(110) facet of IrAl, Al/Ir-terminated, with adsorbed AlCl, 1.02 nm² surface supercell / RPBE//rev-vdW-DF2 (remark: not checked against measurements) / ΔE_ads per adsorbate (mean, 7.8 nm^-2, negative = exothermic): -2.49 eV / ΔE_ads per adsorbate (mean, 8.8 nm^-2, negative = exothermic): -2.30 eV
elementary step Al(C₂H₅)Cl* + * → Al(C₂H₅)* + Cl* on Al₃Ta(110) with Al termination / rev-vdW-DF2 (remark: this method missed its lab check; no saddle was found on the path; the top lies below the separated reactants or products) / top of the proposed energy profile, referenced to the adsorbed reactant: 0.37 eV
the reaction Co(iPr-amd)2(g) + 3/2 Al(CH3)2Cl(g) → CoAl(s) + 1/2 AlCl3(g) + 17/6 CH3CHCH2(g) + 2 CH3CN(g) + 2 HCN(g) + 9/2 CH4(g), iPr-amd: N,N'-diisopropylacetamidinate / rev-vdW-DF2 (remark: this method missed its lab check, putting depositions too far uphill) / electronic energy of reaction: 3.06 eV / reaction free energy at 200 °C with each gas at 1 bar: -4.43 eV / reaction free energy at 300 °C with each gas at 1 bar: -5.83 eV / reaction free energy at 400 °C with each gas at 1 bar: -7.21 eV
single gas-phase pair of neutral H and Fe atoms, lowest-energy electronic solution found / scalar-relativistic r2SCAN / energy gap between the two lowest electronic configurations found at 1.2 Å: 0.01 eV / energy gap between the two lowest electronic configurations found at 1.3 Å: 0.05 eV
fluorine incorporated in place of oxygen in an amorphous Ga-Zn-O network (Ga-to-Zn ratio of 2 to 1), O site, first coordination shell in the undefected structure: 3 Ga at 1.86, 1.92, 2.02 Å / DD-PBE0 (remark: a learned potential made the glass; not checked against measurements; one site in one model) / (+/-) transition level below the conduction band: 0.50 eV
antiparallel bilayer of Bi2Se3 on InSe midway between AbbA BaCbA and AbbA CbAcB stacking, anion positions in capital letters, lowest plane first, strained to remove the lattice mismatch / HSE06-D3(BJ) on r2SCAN+rVV10 geometries (remark: not checked against measurements; rough at this method's coarser settings) / ΔV (top vacuum − bottom vacuum): 4.3 mV
rhombohedral YOF (R-3m), B on F's site / G0W0@r2SCAN + r2SCAN relaxation energies (remark: the host's gap may be too narrow; not converged with the cell's size; not checked against measurements) / (2+/+) double donor level above the valence band: 4.93 eV
single gas-phase pair of neutral Sc and I atoms, lowest state found, impact parameter b = 0, vs. Ecm / scalar-relativistic MP2 (remark: not checked against measurements) / closest-approach distance at 1 eV: 1.971 angstrom / closest-approach distance at 3 eV: 1.892 angstrom / closest-approach distance at 10 eV: 1.718 angstrom / closest-approach distance at 30 eV: 1.479 angstrom / closest-approach distance at 100 eV: 1.159 angstrom / closest-approach distance at 300 eV: 0.872 angstrom
(112̄0)-plane 180° domain wall of wz-Al₀.₁₆₇Sc₀.₄₁₇Ga₀.₄₁₇N, armchair IDB, one random alloy configuration, 240 sites / r2SCAN+rVV10 / cell length a (monodomain): 3.328 angstrom / c-axis lattice constant of the single-domain state: 5.114 angstrom
clean α-Al₂O₃(0001), reaction Al* + 3 Hacnac(g) → Al vacancy holding 3 H + Al(acnac)3(g) (acnac = 4-iminopent-2-en-2-olate) at a top Al atom (originally bonded to 3 O), surface unit cell of 1.37 nm² / RPBE//r2SCAN+rVV10 (remark: r2SCAN+rVV10 missed its lab check on which materials etch) / overall reaction energy per removed atom: -1.29 eV
P impurity at the hcp-Ru Σ13(314̄0)[0001] STGB, solute concentration at the boundary of 1 atom/0.83 nm² / RPBE (remark: the same calculation in r2SCAN missed its lab check) / segregation energy at the most stable site, relative to a substitutional site in bulk Ru (negative = favorable segregation): -2.09 eV
a-InZnO (In:Zn = 5:1), O atom (bonded to 3 In; 2.78 Å from the defect) at an O vacancy holding one H (charge +1; as H on metal; the missing O was bonded to 4 In; nearest metals In at 2.0 Å, In at 2.2 Å, In at 2.8 Å, In at 3.0 Å and In at 3.6 Å) / LAK on r2SCAN geometries (remark: such values missed their lab check; a learned potential made the glass; the sign means little, as η is near 1) / ¹⁷O quadrupolar coupling constant C_Q: 4.47 MHz
α-cristobalite SiO2(101) with 4.9 single silanols per nm², N atom (in a molecule with no bond to the surface; bonded to H and 2 C; donating an H bond to O) of intact adsorbed imidazole, coverage 0.61 per nm² / HSE06 ΔSCF on r2SCAN+rVV10 geometries (remark: its lab check passed, but had no case like this) / N 1s BE (vs. E_vac of the adsorbate-free surface, one-point calibration to experiment): 406.29 eV
ScF₃(100) surface at its five-coordinated site, reaction Sc* + 3 F* + 3 Si(CH3)3(OCH3)(g) → Sc vacancy + Sc(OCH3)3(g) + 3 SiF(CH3)3(g) at a top Sc atom (originally bonded to 5 F), surface unit cell of 1.62 nm² / HSE06-D3(BJ)//r2SCAN+rVV10 (remark: r2SCAN+rVV10 missed its lab check on which materials etch; the vacancy's form may be peculiar to r2SCAN+rVV10) / overall reaction energy per removed atom: 5.82 eV
LuAg2 (I4/mmm), r2SCAN structure / HSE06 + Boltzmann transport with a constant mean free path (remark: the same calculation in r2SCAN missed its lab check) / weak-field ordinary Hall coefficient at 295 K with the magnetic field along the a axis: -2.74 ×10⁻¹⁰ m³/C / ordinary weak-field Hall coefficient at 295 K with the field along the c axis (negative for electron-like carriers): 3.23 ×10⁻¹⁰ m³/C / orientationally averaged weak-field ordinary Hall coefficient at 295 K: -0.748 ×10⁻¹⁰ m³/C
bare Ge(100), with buckled dimers (p(2×2)), etch step CH3Cl(g) → CH3 (on 1 Ge) + Cl (on 1 Ge) (CH3Cl breaking its C-Cl bond), 1.28 nm² cell / r2SCAN+rVV10 / interatomic Cl-C distance in the activated complex (bond cleaved by the reaction): 2.15 angstrom / lower bound on the magnitude of the transition-state imaginary frequency: 406 cm-1
substitutional silicon on the carbon site in the vicinity of the polar-face 4H-SiC/SiO₂ interface, 3.0 Å into 4H-SiC from interface 2 (C face, (0001̄), 4H-SiC/SiO₂), site bonded to 4 Si / r2SCAN (remark: one site in one model; one charge is only metastable; includes a wider rearrangement of the stack; the same calculation in HSE06 missed its lab check) / +2/+1 CTL referenced to the 4H-SiC VBM: -0.57 eV
the reaction CH2OH* → CHOH* + H* on N-terminated ε-TaN(10-11) / rev-vdW-DF2 (remark: this method missed its lab check) / activation energy from the adsorbed reactant: 0.82 eV
Y₃Pd₂ (#148), cell and coordinates from the r²SCAN meta-GGA / LAK (remark: a lower, magnetic state may exist) / (ρ₀λ)_a, constant mean free path: 31.4 ×10⁻¹⁶ Ω m² / ρλ along the c axis at constant λ: 23.0 ×10⁻¹⁶ Ω m² / ρλ product (constant mean free path, from the direction-averaged conductivity): 28.0 ×10⁻¹⁶ Ω m²
AlN (wurtzite), Mg content 25% and Ta content 12.5% of cation sites, (0001) film, 0% biaxial strain, one Al₃₀Mg₁₂Ta₆N₄₈ SQS, lowest-barrier unconstrained switching path found, 48 f.u. / HSE06 on r2SCAN+rVV10 geometries / calculated Eg (at the transition state): 2.9 eV
Sc₉Ni₅Ge₈ (#71), structure optimized with r2SCAN, axes chosen so that c > b > a / HSE06 + Boltzmann transport with a constant relaxation time (remark: the same calculation in r2SCAN missed its lab check on Hall coefficients for a constant mean free path; a component's sign depends on the scattering that is assumed; may not be converged; so anisotropic that a polycrystal's value can lie far from the mean) / weak-field ordinary Hall coefficient at 295 K with the magnetic field along the a axis: -4.87 ×10⁻¹⁰ m³/C / ordinary Hall coefficient for B ∥ b and ωcτ ≪ 1 at 295 K (RH < 0 for electrons): 0.325 ×10⁻¹⁰ m³/C / ordinary weak-field Hall coefficient at 295 K with the field along the c axis (negative for electron-like carriers): -0.167 ×10⁻¹⁰ m³/C / orientationally averaged weak-field ordinary Hall coefficient at 295 K: -1.57 ×10⁻¹⁰ m³/C
Al₃Sc (#221), randomly distributed Al_Sc substitutional defects, c = 2.9/100 per lattice site, or 12% relative to Sc sites only / PBEsol / atomic RMSD from ideal lattice sites: 0.03 angstrom / largest principal strain against the perfect crystal at equal volume (in any cell, uncertain by up to 2 points): 0.1 %
F atom loss from gaseous GeH₂F to form GeH₂ / B2GP-PLYP-D3(BJ)//ωB97X-D3(BJ) (remark: not checked against measurements) / bond dissociation energy at 0 K: 4.24 eV
melt-quenched amorphous InGaZnO₄ (quench rate 270 K/ps), Ga atom (bonded to 4 O at 1.82 to 1.89 Å) (the higher in coupling of 2 such), sample 8, generated by quenching, no defect introduced / r2SCAN with semicore states (remark: such values missed their lab check; a learned potential made the glass) / C_Q (e²qQ/h) of ⁷¹Ga: 21.9 MHz
adsorbate-free TiN(100), ordered monolayer of the carboxylic acid C3H6O2 (R-COOH → RCOO* + ½ H2, R = ethyl), molecules packed at 4.48 per nm², 2 to a cell / rev-vdW-DF2 (remark: this kind of calculation missed its lab check) / molecular layer thickness, taken as the vertical distance from the uncoated surface's top atom to the layer's top atom, H not counted: 4.8 angstrom
wurtzite AlN (P63mc), B on Al's site next to a vacancy of N, charge +1, atom: Al with 3 N at 1.88 to 1.90 Å, 1.9 Å from the defect / r2SCAN (remark: the vacancy's electrons may be shared out unevenly) / ground-state Bader charge of Al: 1.82 e / Al Bader charge variation ΔQ with respect to the perfect lattice: -0.58 e
pristine Cu(100), ordered monolayer of the carboxylic acid C12H24O2 (R-COOH → RCOO* + ½ H2, R = undecyl), molecules packed at 3.94 per nm², 1 to a cell / BEEF-vdW on rev-vdW-DF2 geometries (remark: not checked against measurements) / monolayer formation energy per molecule from the uncoated substrate and the vapor (negative values favorable): -1.26 eV / bare-substrate work function: 4.73 eV
diamond cubic Si (Fd-3m), Sb on Si's site next to interstitial C, charge 0, Cs symmetry, local vibrational mode: the highest of 3 / RPBE at r2SCAN's lattice / harmonic wavenumber for a supercell of 64 lattice sites with single-k-point sampling: 1029 cm-1
aqueous-phase transformation of the distorted octahedral complex [CrO₂Cl₂(H₂O)₂] into the trigonal bipyramidal complex [CrO₂Cl₂(H₂O)] (both singlets), balanced with H2O(l) / r2SCAN-D4/SMD//B3LYP-D4 with no outer waters (remark: not checked against measurements) / standard free energy change ΔG° at 25 °C: 1.1 kJ mol⁻¹
pristine Ir(111), O atom (bonded to C, and to Ir of the surface) of intact adsorbed acetic acid, coverage 0.98 × 10¹⁴ cm⁻² / RPBE ΔSCF on r2SCAN+rVV10 geometries / BE(O 1s) relative to the Fermi edge with single-line experimental calibration: 532.06 eV
GaN (wurtzite), Mg content 25% and Zr content 25% of cation sites, fully relaxed, one Ga₂₄Mg₁₂Zr₁₂N₄₈ SQS, uniform switching through the layered hexagonal (P6_3/mmc) structure / HSE06 on r2SCAN+rVV10 geometries (remark: not checked against measurements) / ΔEsw (switching barrier): 123.5 meV per formula unit
fluorine substituting for oxygen in amorphous indium gallium zinc oxide (In:Ga:Zn = 1:3:2), parent site O, CN = 3: Ga (1.85 Å), In (2.09 Å), In (2.09 Å) / r2SCAN (remark: a learned potential made the glass; not checked against measurements; one site in one model; in a larger cell the conduction band may take its electrons) / (+/-) transition level below the conduction band: -0.46 eV